Calculated properties

hydroxylated α-cristobalite SiO2(101) with 4.9 single silanols per nm², reaction O-Zr(NMe2)3* + OH → O-Zr(NMe2)2(NMeCH2)* + H2O (hydrogen abstraction by a radical; following O-H* + Zr(NMe2)4 → O-Zr(NMe2)3* + HNMe2; the grafted Zr is bonded to one O and one OH of the surface), periodic surface cell, 1.63 nm² / ωB97M-V//r2SCAN+rVV10 (remark: not checked against measurements; no saddle was found; the starting surface has a lower form) / overall energy barrier including desorption (largest rise from any state to a later one) 0.21 eV
4H-SiC(0001) surface with 1 ML OH (one per outermost Si atom), ordered monolayer of the silanetriol C11H27NO3Si (O-H* + R-Si(OH)3 → O-Si(OH)2R* + H2O, R = 11-aminoundecyl), 2-molecule cell, 3.49 molecules/nm² / rev-vdW-DF2 (remark: this kind of calculation missed its lab check; on the hexagonally stacked one of this polytype's two terraces; the silanes aren't cross-linked) / d_SAM (top uncoated-surface atom to top adsorbate atom, excl. H) 11.8 angstrom
reaction AlCpI* → AlI* + (Cp)* on Al-terminated Ni2Al3(10-11) / optB88-vdW//rev-vdW-DF2 (remark: the same calculation in rev-vdW-DF2 missed its lab check; the barrier may be far too high, as the top wasn't joined to the reactant; no saddle, as the path falls straight to the products) / barrier along the proposed path, relative to the adsorbed reactant 0.27 eV
the transition state in the aqueous cleavage of the Mo-O bond of MoO2(OH)-OMoO2OH (a cluster model of MoO3) by acid hydrolysis with H3O⁺, 1 further explicit water, etchant at 1 mol/L, hydrolysis; at this point: Mo-O breaks and H transfer / ωB97M-V/SMD//B3LYP-D4 / WBI(Mo–O_leaving) 0.21 / net atomic charge of the molybdenum centre from intrinsic atomic orbitals 1.93 e / IAO charge on the leaving O -0.69 e
substitutional chlorine impurity (Cl_O) in amorphous In-Ga-Zn-O of composition In:Ga:Zn = 10:1:1, O site, d(O–Ga) = 1.86, 1.87 Å and d(O–Zn) = 1.97 Å in the pristine structure, EF = E_CBM, chemical potentials from ½Cl2 and ½O2 / r2SCAN (remark: a learned potential made the glass; not checked against measurements; one site in one model) / formation energy of the defect in the +1 charge state 0.69 eV
aqueous Si-Si bond oxidation reaction SiH(OH)2-SiH3 + H2SO5 (cluster model of silicon), one-step oxidation mechanism, with 3 additional explicit waters, etchant as a preformed complex at 1 M / ωB97M-V/C-PCM//B3LYP-D4 (remark: this method missed its lab check; the change with temperature is unreliable) / log10 of the Eyring rate constant per bond (s⁻¹) at 80 °C and 1 M preassociated etchant -0.5 / log10 of the Eyring rate constant per bond (s⁻¹) at 130 °C and 1 M preassociated etchant -0.1
aqueous oxidation of the Si-H bond of Si-H at a corner of a ten-atom cage cut from silicon and capped with H, as on a (111) face (a cluster model of silicon) by H2O2 with HF, one-step oxidation mechanism, with 3 additional explicit waters, etchant as a preformed complex at 1 M / PBE0-D3(BJ)/SMD//B3LYP-D4 (remark: this method missed its lab check) / largest free energy barrier at 25 °C measured from the reactants or any preceding minimum 131.4 kJ/mol / log10 of the Eyring rate constant per bond (s⁻¹) at 25 °C and 1 M preassociated etchant -10.2
a shorted capacitor of tetragonal (P4mm) PbTiO3 (001) between Pt(001) electrodes, 17 cation planes thick, ending in PbO, fcc Pt strained to fit the film, abrupt single-domain model, with Ba in place of all the outermost cations at its top interface, polarized toward the top interface / r2SCAN+rVV10 (remark: not checked against measurements; carriers spilled into the film in r2SCAN+rVV10, so barriers and fields reflect a pinned band edge, not the interface) / shift in the top-electrode electron injection barrier, referenced to the stoichiometric interface -0.98 eV
Ca diffusion along the Σ11 (113)[1-10] symmetric tilt grain boundary in fcc Rh / RPBE (remark: the same calculation in r2SCAN missed its lab check) / substitutional Ca energy relative to the most stable Ca site there 0.09 eV / energy of the Ca–vacancy complex on Rh sites above the most stable Ca configuration there 0.00 eV
AlN(0001) surface precovered with 3/4 ML OH and 1/4 ML H2O atop Al, with 4.0 HCl per nm² then adsorbed, removal of one surface atom as AlCl3(g), 1.00 nm^2 surface supercell / RPBE//r2SCAN+rVV10 (remark: not checked against measurements; a rebuilt layer, which a real surface needn't reach; an upper bound; the polar slab has an unscreened field; the starting surface has a lower form) / lowest removal energy found among the sites, with any ligands supplied by the surface 2.21 eV
initially bare amorphous InGaZnO4, then modified (added HF: 3.4 per nm²), recoil ejection of InF from the surface, kick along the outward normal to the group InF as a whole, which has 4 In-O bonds to the surface and whose In lies 1.92 Å below the highest atom, 1.16 nm² cell at 0 K, one trajectory after a recoil of 13.99 eV, the departing fragment being the kicked atoms with any ligands that hung on them, less any that have broken away / r2SCAN molecular dynamics (remark: a learned potential made the glass) / E_kin,n of the outgoing fragment at 119.8 fs 1.66 eV / E_kin,n of the outgoing fragment at 157.3 fs 1.13 eV / E_kin,n of the outgoing fragment at 196.3 fs 1.02 eV
diamond cubic Si (Fd-3m, No. 227), interstitial C atom paired with a substitutional Bi impurity, total magnetic moment 0 μB for q = +1 and 1 μB for q = 0, metastable configuration at q = 0 / HSE06 / ΔQ (+1/0) 1.70 amu^½ Å / largest shift in atomic position between the relaxed +1 and 0 charge states 0.26 angstrom
Hf1 O2 (Pca2_1, No. 29), substitutional Mg impurity at the Hf site paired with a substitutional Mg impurity at the Hf site, charge -1, spin 1/2, about C1 symmetry, nucleus: O with 1 O at 1.33 Å, 1 Mg at 2.06 Å and 1 Hf at 2.30 Å, with the most spin / PBEsol on HSE06 geometries (remark: this charge is never the stable one; the electron may be partly the host's own) / a_iso(¹⁷O) -18.2 MHz / ¹⁷O anisotropic HFCC A_aniso (A∥ = A_iso + 2A_aniso) -70.1 MHz / Voronoi spin population of the atom 0.412 electrons
SiH3(NiPr2) adsorption complex on an isolated two-dimensional WS2 single layer, adsorbed without dissociation, 0.72/nm² / r2SCAN+rVV10 / minimum nonbonded H(ads)···S(surf) distance 2.98 angstrom
zinc-blende InP (F-43m), Si on In's site next to a vacancy of In, charge -1, spin 1/2, about C1 symmetry, nucleus: Si with 4 P at 2.24 to 2.33 Å, part of the defect, 4.98 Å from the atom with the most spin / HSE06 (remark: the isotropic part lacks core polarization) / ²⁹Si isotropic hf coupling (Axx + Ayy + Azz)/3 0.66 MHz / ²⁹Si anisotropic hyperfine parameter b (with A∥ = a + 2b) -0.11 MHz
the bcc Mo(001) / 45.3 O atoms per nm² / bcc Mo(001) junction, listed from the bottom up, close-packed rows parallel / RPBE (remark: the same calculation in r2SCAN missed its lab check; an idealized interface; a lower structure may exist) / work of separation at the weakest cut 0.78 J/m²
reaction MeCpH* → (MeCp)* + H* on Si-terminated HfSi(210) (axes b < c < a), MeCpH: 1-methylcyclopentadiene / rev-vdW-DF2 (remark: not checked against measurements) / ΔEr (each adsorbed species calculated separately) -0.62 eV
tetragonal SrTiO3 (I4/mcm), Ru on Ti's site, charge +2, spin 1, about C1 symmetry, nucleus: Ti with 6 O at 1.88 to 2.01 Å, 3.93 Å from the atom with the most spin / HSE06 (remark: hardly checked against measurements for such a metal; some of the distortion may be the host's own) / ⁴⁷Ti hyperfine matrix eigenvalue with the smallest absolute value 0.63 MHz / intermediate-magnitude principal value of the ⁴⁷Ti hyperfine tensor 0.66 MHz / ⁴⁷Ti principal hyperfine coupling constant (largest in magnitude) 0.67 MHz / core contribution to A_iso(⁴⁷Ti) -0.02 MHz
unsupported 6-cation-layer (010) slab cleaved from ferroelectric o-ZrO2 (Pca21), bare slab, polar direction along c / LDA on r2SCAN+rVV10 geometries (remark: not checked against measurements; it may have no barrier to the lower form; only metastable) / surface energy γ (mean of both faces) 1.93 J/m² / energy with respect to the bulk monoclinic (P21/c) phase 578.2 meV per cation / magnitude of the vacuum-level offset between the two faces 0.00 eV
β-ZrF4(100) with one added ZrF4 unit, reaction Zr(NMe3)* + NMe3(g) → Zr(NMe3)2* at the added Zr atom (originally bonded to 6 F), 1.54 nm² cell / ωB97M-V//r2SCAN+rVV10 (remark: not checked against measurements) / reaction energy of the ligand uptake step -1.19 eV
N_O defect near the Al2O3-on-GaN(0001) interface, depth 2.7 Å in a-Al2O3 from interface 1 with the Ga face (0001) of GaN, site with 3 Al neighbours / r2SCAN (remark: one site in one model; shallow levels aren't counted) / stable charge state at the VBM of GaN 0.00 e / stable charge q at the GaN conduction-band edge Fermi level position -1 e
Hf1 O4 Zr1 (Pc, No. 7), substitutional W impurity at the Hf site paired with a substitutional La impurity at the Zr site, polar orthorhombic, layer-by-layer Hf/Zr ordering on (001), defect charge +1 / r2SCAN / net atomic charge from Bader analysis for one Zr atom 3.1 Å from the center of the defect 2.67 e / net atomic charge from Bader analysis for one O atom 3.1 Å from the center of the defect -1.30 e / net atomic charge from Bader analysis for one O atom 3.2 Å from the center of the defect -1.34 e / net atomic charge from Bader analysis for one O atom 3.4 Å from the center of the defect -1.34 e / net atomic charge from Bader analysis for one O atom 3.5 Å from the center of the defect -1.30 e / Bader charge on a single O atom at 3.7 Å from the defect centre, the lower of 2 distinct values there -1.29 e
bare Al(111), band of the umbrella of CH3 bonded to N (mixed with the antisymmetric deformation of CH3 bonded to N; 9 modes per cell) at the reacting site after the step Hf(NMe2)4 → Hf(NMe2)3* + NMe2*, 1.1 nm² cell / r2SCAN+rVV10 (remark: such values missed their lab check in r2SCAN+rVV10; the product may have lower forms) / lowest harmonic normal-mode frequency within the band 1410 cm⁻¹ / upper end of the band's harmonic frequency range 1445 cm⁻¹
GeO2/Ge(001), O atom (bonded to 1 H at 0.98 Å and 2 Ge at 1.89 to 2.04 Å; bonded to the added H; 0.5 Å into the amorphous GeO2 from the interface) at interstitial H (charge +1; 0.1 Å into the amorphous GeO2 from the interface) in a stack / HSE06 ΔSCF (remark: atoms' shifts narrowly missed their lab check; one small model of the interface) / EB − ⟨EB⟩ for O 1s (average taken inside the amorphous GeO2 without the defect) 1.70 eV
clean iridium (111) surface, ordered monolayer of the thiol C7H8S (R-SH → RS* + ½ H2, R = benzyl), 2-molecule cell, 3.93 molecules/nm² / rev-vdW-DF2 (remark: not checked against measurements; a thicker slab probably binds a little more strongly) / reaction energy per molecule relative to the uncoated surface and gas-phase molecules (negative = favorable) -2.16 eV / areal reaction energy ΔE/A (uncoated surface and gas as reference, ΔE < 0 favorable) -8.5 eV/nm²
amorphous In-Ga mixed oxide with a molar In-to-Ga ratio of 2:1, O atom (bonded to 3 In; 2.85 Å from the defect) at an O vacancy (charge 0; the missing O was bonded to 2 In and 2 Ga; nearest metals In at 1.8 Å, Ga at 1.8 Å, In at 2.1 Å, Ga at 2.3 Å and Ga at 3.7 Å) / HSE06 on r2SCAN geometries (remark: such values missed their lab check; a learned potential made the glass) / ¹⁷O quadrupolar coupling constant C_Q 5.24 MHz
gaseous O2, name: oxygen / binary-encounter-Bethe (BEB) theory on G0W0 levels//ωB97X-D3(BJ) (remark: not checked against measurements) / k_ion (Maxwellian electrons, kBT = 2 eV) 1.4e-17 m³/s / k_ion (Maxwellian electrons, kBT = 3 eV) 1.7e-16 m³/s / k_ion (Maxwellian electrons, kBT = 5 eV) 1.7e-15 m³/s / k_ion (Maxwellian electrons, kBT = 10 eV) 1.2e-14 m³/s
amorphous In-Ga-Zn oxide (In:Ga:Zn = 2:1:3), O atom (bonded to 2 In and 1 Ga; 2.94 Å from the defect) at an O vacancy (charge 0; the missing O was bonded to 2 In and 2 Zn; nearest metals In at 1.3 Å, Zn at 2.1 Å, In at 2.4 Å, Zn at 3.1 Å and Zn at 3.1 Å) / r2SCAN (remark: not checked against measurements; a learned potential made the glass; with the core hole its sign may differ) / initial-state O 1s binding energy relative to the average for oxygen in the defect-free film -0.28 eV / ΔEB(O 1s, initial state) with respect to the same site in the defect-free cell -0.08 eV
zircon (ZrSiO4), substitutional Re impurity at the Zr site, Δμi = 0 for all elements, relative to the elemental phases / rev-vdW-DF2 with HSE06 band edges (remark: not checked against measurements) / formation energy for EF in the middle of the band gap 9.35 eV / preferred defect charge q with the electron chemical potential at mid-gap 1 e
wurtzite GaN (P6_3mc, No. 186), substitutional In impurity at the Ga site paired with a substitutional Be impurity at the Ga site, charge 0, spin 1/2, about C1 symmetry, nucleus: Ga with 4 N at 1.93 to 1.95 Å, 1.94 Å from the atom with the most spin / PBEsol on HSE06 geometries (remark: the isotropic part lacks core polarization) / isotropic hf interaction constant a of ⁶⁹Ga -71.6 MHz / dipolar hyperfine coupling T(⁶⁹Ga) (A∥ = A_iso + 2T) -1.38 MHz
amorphous In-Zn mixed oxide with a molar In-to-Zn ratio of 1:2, In atom (bonded to 6 O at 2.13 to 2.32 Å), defect-free, melt-quenched sample 7 / r2SCAN with semicore states (remark: such values missed their lab check, which had only other elements; a learned potential made the glass) / ¹¹⁵In NMR quadrupolar coupling parameter C_Q -164 MHz
the gas-phase addition OsO4 + HI → OsO3(OH)I / CCSD(T)//ωB97X-D3(BJ) (remark: not checked against measurements) / enthalpy of reaction at 298 K 33.2 kJ/mol